Simulation summary

Crystal, Symmetry, Case, Functional, Remark, Result
reaction AlCl2* + NiCl2* → AlCl3* + NiCl* on the Al/Ni-terminated NiAl(110) surface, -, -, RPBE//rev-vdW-DF2, this method puts whole depositions too far uphill, reaction energy (each species adsorbed separately) -0.10 eV
(010) 180° domain wall in orthorhombic Pca21 Hf0.986Si0.014O2, -, "tetragonal component conserved, polar layers matched across the boundary, one sample of random alloy disorder on 216 sites", r²SCAN+rVV10, -, lattice constant a (of a single domain) 5.228 Å; lattice constant b (of a single domain) 5.009 Å; lattice constant c (of a single domain) 5.043 Å
PF2O* → PF2* + O* on Mo(110), -, -, harmonic transition-state theory on RPBE//rev-vdW-DF2, -, "log10 of the forward rate constant in s⁻¹ (200 °C) 6.7; log10 of the forward rate constant in s⁻¹ (300 °C) 7.9; log10 of the forward rate constant in s⁻¹ (400 °C) 8.7; log10 of the backward rate constant in s⁻¹ (300 °C, per site at unit coverages) 0.0"
zinc blende AlN with Mg on 16.7% of the cation sites and Zr on 16.7% of the cation sites, -, "stress-free, one quasi-random Al32Mg8Zr8N48 cell", r²SCAN+rVV10, not checked against measurements, lattice constant a 4.521 Å
periclase (MgO), -, "boron–boron defect pair (BMg–BMg), energetically preferred configuration in each charge state", DD-r²SCAN, not checked against measurements, "relaxation volume (charge +2, Fermi level at the valence band top) 5.6 Å³; relaxation volume (charge +2, Fermi level at the conduction band bottom) 26.3 Å³; slope of the formation energy with tensile biaxial strain in the (001) plane (charge +2, Fermi level at the valence band top, minimum over orientations) -101 meV/%; slope of the formation energy with tensile biaxial strain in the (001) plane (charge +2, Fermi level at the valence band top, maximum over orientations) -72 meV/%; slope of the formation energy with tensile strain under uniaxial stress along [110] (charge +2, Fermi level at the valence band top, minimum over orientations) -96 meV/%; slope of the formation energy with tensile strain under uniaxial stress along [110] (charge +2, Fermi level at the valence band top, maximum over orientations) 27 meV/%"
nitrogen incorporated in place of oxygen in an orthorhombic Hf0.5Zr0.5O2 thin-film stack contacted on both sides by TiN(111), -, "N = 6.3×10¹³ cm⁻², 1.1 Å from the electrode's outermost plane at interface 1, site with 3 Ti and 1 Zr bonds", GGA-PBEsol, one site in one model, number of Bader electrons that the electrode gains from the defect -0.08; Bader charge of the N atom -1.58 e
a shorted capacitor of tetragonal (P4mm) BaTiO3 (001) between SrO-ended SrRuO3(001) electrodes, -, "17 cation planes thick, ending in TiO2, cubic perovskite SrRuO3 strained to fit the film, abrupt single-domain model, with Hf in place of all the outermost cations at its top interface, polarized toward the top interface", RPBE on r²SCAN+rVV10 geometries, not checked against measurements; a band edge may be pinned at the Fermi level, shift of the top interface's electron barrier from the stoichiometric interface's -0.03 eV
B2H6/Si(100)-(2×1)-Cl (one Cl bonded to each dimer atom), -, "molecular adsorbate, areal density 0.85 nm⁻²", r²SCAN+rVV10, not checked against measurements, adsorption energy (negative if bound) -0.19 eV
CoSi, P213, "off-stoichiometric, +0.2 at.% Co", PBEsol + dilute-defect thermodynamics, the same calculation in r2SCAN missed its lab check on diffusion in compounds, "effective activation energy at 300 °C of diffusion by the Co vacancy, formation plus migration 5.38 eV; effective activation energy at 300 °C of diffusion by the Si vacancy, formation plus migration 2.26 eV; effective activation energy at 300 °C of diffusion by the Co antisite-vacancy pair, formation plus migration 2.24 eV; effective activation energy at 300 °C of diffusion by the Si antisite-vacancy pair, formation plus migration 10.62 eV; effective activation energy at 300 °C of diffusion by the Co interstitial, formation plus migration 5.14 eV; effective activation energy at 300 °C of diffusion by the Si interstitial, formation plus migration 7.86 eV"
Cu, Fm-3m, Cu-site Pd at the energy barrier top for 1/2[1-10] shear on (110), r²SCAN, not checked against measurements, "segregation energy (on the site nearest the fault plane, negative if bound) 0.078 eV; segregation energy (on the lowest site near the fault, negative if bound) 0.008 eV"
Rh5B4, P63/mmc, -, RPBE//rev-vdW-DF2, not checked against measurements; has imaginary modes, harmonic free energy of formation at 200 °C -0.411 eV/atom; harmonic free energy of formation at 300 °C -0.416 eV/atom; harmonic free energy of formation at 400 °C -0.421 eV/atom
amorphous HfO2 with 6.7 OH per nm², -, "Sn atom (in C8H25N4Sn; bonded to 4 N, and to 2 O of the surface) of reacted Sn(NMe2)4 (turned into C8H25N4Sn (with H from the slab, on Hf and O)), coverage 0.84 per nm²", PBEsol ΔSCF on r²SCAN+rVV10 geometries, "its lab check passed, but had no case like this; one small patch, and a learned potential made the glass; its calibration, in a metal, may not carry over; other products may be lower", "core-level Sn 3d5/2 binding energy (from the vacuum level of the adsorbate-free surface, calibrated to one measured line) 490.86 eV"